{"compound": "CH3CH2I on Ru(0001) at an initial Cp coverage of 1.9 nm⁻²", "system": "lateral cell area: 1.59 nm²", "method": "rev-vdW-DF2", "remark": "this method missed its lab check on clean surfaces", "adsorption energy (negative if bound) [eV]": -1.26}
{"compound": "gaseous BaBr", "system": "name: barium monobromide", "method": "binary-encounter-Bethe (BEB) theory on G0W0 levels//ωB97X-D3(BJ)", "remark": "not checked against measurements; too low, as an outer core shell is left out", "electron energy at the peak of the ionization cross section [eV]": 38}
{"compound": "m-phase Hf0.5Zr0.5O2 (P21/c) containing scandium at 12.5% and tungsten at 6.25% of all cations", "system": "σ = 0, single SQS configuration, Hf13Zr13Sc4W2O64", "method": "r2SCAN+rVV10", "mean Bader charge of Sc [e]": 2.13, "mean Bader charge of Hf [e]": 2.72, "mean Bader charge of Zr [e]": 2.68, "mean Bader charge of W [e]": 3.13, "mean Bader charge of O [e]": -1.33}
{"compound": "amorphous InGaZnO4 slab bearing 6.9 OH per square nanometer of surface", "system": "band of the Si-H stretch of SiH2 bonded to two O (the lower in wavenumber of 2 such; one mode per cell) at the reacting site after the step O-H* + O-SiH2(NHtBu)* → (O)2SiH2* + tBuNH2 (earlier: SiH2(NHtBu)2 binds at O-H and loses NHtBu as tBuNH2), A_cell = 1.2 nm²", "method": "rev-vdW-DF2", "remark": "such values missed their lab check in r2SCAN+rVV10; one small patch, and a learned potential made the glass; the product may have lower forms", "harmonic wavenumber [cm-1]": 2043}
{"compound": "α-cristobalite SiO2(101) surface with 4.9 single silanol groups/nm²", "system": "reaction Ge-O-H* + ZnEt2 → Ge-O-ZnEt* + C2H6 (next cycle's ligand exchange; following O-H* + GeCl4 → O-GeCl3* + HCl and then O-GeCl3* + H2O → O-GeCl2(OH)* + HCl and then O-GeCl2(OH)* + H2O → O-GeCl(OH)2* + HCl and then O-GeCl(OH)2* + H2O → O-Ge(OH)3* + HCl; the grafted Ge is bonded to one O of the surface), lateral cell size 1.63 nm²", "method": "r2SCAN+rVV10", "zero-point correction to the activation barrier (from the adsorbed state) [eV]": -0.13, "zero-point correction to the transition-state energy (relative to the separated reactants) [eV]": -0.10, "zero-point correction to the adsorption energy before reaction [eV]": 0.03}
{"compound": "reaction Ni(tmeda)Cl2* + H* → Ni(tmeda)Cl* + HCl* on Ni/Si-terminated NiSi(111) precovered with 2.6 H per nm²", "system": "1.54 nm² cell, tmeda: tetramethylethylenediamine", "method": "rev-vdW-DF2", "remark": "this method missed its lab check on clean surfaces' barriers; it binds differently on the clean surface; the clean surface's cell may differ in width; the clean surface's value is doubtful", "energy of the transition state less that on the clean surface, both relative to the gas [eV]": 1.01}
{"compound": "Pb2ZrTiO6", "space_group": "R3m", "system": "interstitial Co", "method": "HSE06", "remark": "a lower state may be missing; less sure for a partly filled d or f shell; a charge may not be stable; the host's gap is unsure; this method missed its lab check", "transition level above valence band (+1/0) [eV]": 3.27, "transition level below conduction band (+1/0) [eV]": 0.64}
{"compound": "hydroxylated (0001) surface of α-Al2O3 with a bridging OH density of 15.3 nm⁻²", "system": "reaction O-H* + Ta(NtBu)(NEt2)3 → O-Ta(NtBu)(NEt2)2* + HNEt2 (first ligand exchange), lateral cell area of 1.37 nm²", "method": "ωB97M-V//r2SCAN+rVV10", "remark": "not checked against measurements", "adsorption energy before reaction (negative if bound) [eV]": -1.38, "reaction energy (from the separated reactants to the separated products) [eV]": -1.05, "reaction energy (from the separated reactants to the separated products, at the best site found) [eV]": -2.04, "reaction energy (from the separated reactants to the adsorbed products, before desorption) [eV]": -0.46}
{"compound": "parallel bilayer of H-WTe2 on ZrS2 in AbC AbA stacking", "system": "stacking written from the bottom layer up, anion sites capitalized, lattice mismatch fully accommodated by strain", "method": "rev-vdW-DF2 with spin-orbit coupling", "remark": "not checked against measurements; rough, as the gap is nearly or fully closed", "valence band maximum relative to the vacuum above (at K) [eV]": -4.680, "share of the valence band maximum on layer 1 from the bottom [%]": 1, "share of the valence band maximum on layer 2 from the bottom [%]": 99, "conduction band minimum relative to the vacuum above (at M) [eV]": -4.914, "share of the conduction band minimum on layer 1 from the bottom [%]": 95, "share of the conduction band minimum on layer 2 from the bottom [%]": 5}
{"compound": "tungsten (110) (clean starting surface, added hydrogen coverage 10.6 nm⁻²)", "system": "recoil ejection of WH from the surface, outward kick normal to the surface on all of WH including shared ligands, 10 W-W, 2 W-H, 2 H-W bonds to the surface, W 1.06 Å below the highest atom, A = 0.85 nm², T = 0 K", "method": "r²SCAN", "mean length of its W-W bonds to the surface (before the kick) [Å]": 2.90, "mean length of its W-H bonds to the surface (before the kick) [Å]": 1.99, "mean length of its H-W bonds to the surface (before the kick) [Å]": 2.06, "W-H bond length within the group (before the kick) [Å]": 1.89, "total Bader charge of the group (before the kick) [e]": -0.06, "Bader charge of the kicked W (before the kick) [e]": 0.36}
{"compound": "loss of one H atom from adsorbed HCN to the Pt(111) surface, leaving CN* and H*", "method": "rev-vdW-DF2", "C-H distance in the transition state (breaking bond) [Å]": 1.35, "magnitude of the transition state's imaginary frequency (rigid slab) [cm-1]": 571, "net Bader charge on the adsorbate in the transition state [e]": -0.31, "zero-point correction to the forward barrier [eV]": -0.16}
{"compound": "adsorbed SiHCl3 on rutile SnO2(110) after fluorination to 4.7 terminal plus 4.7 bridging F per nm²", "system": "coverage 0.78 per nm², reacted: split into SiF2Cl2 (with F2 from the surface, unbound) and HCl (unbound), 1 Si-H and 1 Si-Cl bonds opened and 1 Cl-H bond formed", "method": "r2SCAN+rVV10", "remark": "not checked against measurements; electrons probably enter the slab's conduction band, so it's sensitive to the cell and method; depends on the slab's thickness; other products may be lower", "reactive adsorption energy from the gas (negative if exothermic) [eV]": -1.00}
{"compound": "OH⁻-mediated Si–O bond scission in the SiO2 model cluster Si(OH)F2-OSiH3 in water", "system": "associative path, 1 extra explicit water, 1 M etchant", "method": "ωB97M-V/SMD//B3LYP-D4", "remark": "this method missed its lab check; with so few waters the barrier may be far off", "Gibbs energy barrier at 25 °C (largest rise from the reactants or any minimum reached first) [kJ/mol]": 64.6, "log10 of the Eyring rate per bond in s⁻¹ (25 °C, 1 mol/L of etchant)": 1.5}
{"compound": "TaN", "space_group": "P-6m2, no. 187", "system": "Be incorporated on the N sublattice, chemical potentials bounded by the elemental phases or spontaneous vacancy formation, competing compounds not considered", "method": "r²SCAN", "remark": "not checked against measurements; may not be converged with the cell's size", "solution energy (Ta-rich, Be from bulk Be) [eV]": 3.96, "solution energy (N-rich, Be from bulk Be) [eV]": 6.62}
{"compound": "WSSe/WSSe bilayer (AbA BcB, bottom layer S-W-Se, top layer Se-W-S, both read upward)", "system": "under a normal load of 2 GPa, stacking sequence read from the bottom, uppercase = anion", "method": "rev-vdW-DF2", "remark": "not checked against measurements", "electrostatic potential step (vacuum above minus below) [mV]": -61.9, "interlayer shear mode of rigid layers [cm-1]": 20.4, "interlayer breathing mode of rigid layers [cm-1]": 36.2, "splitting of the top two valence bands at K [meV]": 81, "mean electrostatic potential at the upper layer's atoms minus the lower's [mV]": -58.7}
{"compound": "amorphous In-Ga-Zn oxide (In:Ga:Zn = 2:1:2)", "system": "nearest metal to an H on metal at an O vacancy holding one H (charge +1)", "method": "HSE06 on r2SCAN geometries", "remark": "such values missed their lab check; a learned potential made the glass; some sites include a lasting rearrangement of the glass", "size of the quadrupole coupling C_Q of ⁷¹Ga (highest of 9 sites where that is Ga) [MHz]": 26.6, "scatter (1σ) of the size of the quadrupole coupling C_Q of ⁷¹Ga (over 9 sites where that is Ga) [MHz]": 7.0}